First-principles data

Na4SiCN4 in C2/m by r2SCAN (remark: doubtful: it includes the strain energy of another functional's geometry) -> energy relative to the composition-weighted average of Na2CN2 and Na2SiN2 in their C2/m forms 27.34 meV per atom